Computed values

LAK on r2SCAN geometries predicts that an O atom (bonded to 2 In, 1 Ga and 1 Zn; 2.97 Å from the defect) at interstitial H (charge -1; as H on metal; nearest metals Zn at 1.7 Å, Zn at 1.8 Å, In at 3.1 Å, In at 3.4 Å and Zn at 3.7 Å) in a-InGaZnO4 at a low density of 5.24 g/cm³ (remark: such values missed their lab check; a learned potential made the glass; the structure isn't a minimum in HSE06; usually not the lowest form at this charge; includes a lasting rearrangement of the glass) has a ¹⁷O NMR quadrupolar coupling parameter C_Q of 2.63 MHz.